First-principles data

reaction Ir(hfac)(CO)2* + O* → Ir(CO)2* + CF3C(O)2CHC(CF3)O* on Ir(100), hfac: hexafluoroacetylacetonate | harmonic transition-state theory on optB88-vdW//rev-vdW-DF2 (remark: the same calculation in rev-vdW-DF2 missed its lab check on barriers; only an estimate, as no saddle converged) | log₁₀(k1/s⁻¹), forward step, per site with θ = 1 for each adsorbed reactant, T = 200 °C -4.0 | log₁₀(k1/s⁻¹), forward step, per site with θ = 1 for each adsorbed reactant, T = 300 °C -1.1 | log₁₀(k1/s⁻¹), forward step, per site with θ = 1 for each adsorbed reactant, T = 400 °C 1.0 | log10 of the reverse rate constant in s⁻¹ at 300 °C, per site at unit coverages -1.0
fully passivated Ge(100)-2×1 with one OH on each dimer atom along one side of the row and one H on each along the other, band of the bend of OH bonded to Ge and Hf (the lower in wavenumber of 2 such; one mode per cell) at the reacting site after the step O-H* + HfCl4 → O-HfCl3* + HCl, 1.3 nm² supercell | DFT (PBEsol) (remark: not checked against measurements; the product may have lower forms) | IR intensity per cell with the field normal to the surface 1.2 km/mol
the reaction WCl6* + Si* → WCl5* + SiCl* on Si-terminated tetragonal WSi2(112) precovered with 14.5 Si per nm², 1.24 nm² cell | RPBE//rev-vdW-DF2 (remark: this method puts whole depositions too far uphill; the layer rearranges into a lower form than its reference; an adsorbed state may be short-lived; the surface itself rearranges; the search may have missed a lower arrangement of the layer) | ΔE_rxn (species adsorbed separately) -0.97 eV
freestanding Al2O3 thin film with (001) surfaces and 6 cation layers derived from the bulk θ structure (C2/m), indexed with a = 11.8 Å, b = 2.9 Å, c = 5.6 Å, (2×1) slab, each surface with 2 adsorbed NH3 per 34 Å² | LDA on r²SCAN+rVV10 geometries (remark: not checked against measurements) | binding energy per adsorbed NH3 relative to the pristine film (negative for favorable binding) -2.156 eV